Calculated properties

At the LAK level, Fr2MnI6 (Fm-3m) shows a net magnetization of 0.3 μ_B/atom.
At the r2SCAN+D3(BJ) level, Ca5 O6 V1 (C2/m) (uniaxial strain ∥ [010]: +1%) (remark: not the ground state) shows a net magnetization of 0.2 μ_B/atom.